- PtGaAl₄ (space group I4₁/amd, #141): PET-OMat-S (machine-learned potential) (remark: without LO-TO splitting) highest optical phonon frequency at Γ 349 cm^-1
- Pd7BiTe2 (space group I4/mmm), (100) surface, 6.5 Å film: HSE06 hybrid DFT (remark: doubtful) density of states within about 0.2 eV of the Fermi energy 0.427 states/eV per atom
- K2Li2ThS4 (space group C2/m), (010) surface, 8.2 Å film: HSE06 hybrid DFT ionization energy 4.97 eV
- AgCuZn₂(112̄0) slab (space group R3̄m, #166), film thickness 4.1 Å: r2SCAN meta-GGA vacuum work function 3.88 eV
- AuCu₅(100) slab (space group Cmmm, #65), film thickness 5.5 Å: r2SCAN meta-GGA density of states within about 0.2 eV of the Fermi energy 0.383 states/eV per atom
- fluorite-type PtAl₂, Cr incorporated on the Pt sublattice (CrPt), 1 out of 8: r2SCAN meta-GGA density of states within about 0.4 eV of the Fermi energy 0.420 states/eV per atom, spin polarization P close to the Fermi level -8.35 %, total spin magnetic moment of the cell 4.637 Bohr magnetons, maximum site-projected spin moment 3.797 Bohr magnetons
- Ga₂AlPAs₂ (space group P3m1, #156), neutral Al vacancy (VAl) (next to 1 As and 3 P), 48 atoms per supercell: DFT (PBEsol) (remark: doubtful: the moment doesn't fit the electron count, so bands are partly filled on this k-mesh) total spin magnetic moment of the cell 0.508 Bohr magnetons, maximum site-projected spin moment 0.075 Bohr magnetons
- V₂AlN(112̄0) slab (space group R3̄m, #166), film thickness 5.7 Å: DFT (PBEsol) density of states within about 0.2 eV of the Fermi energy 0.852 states/eV per atom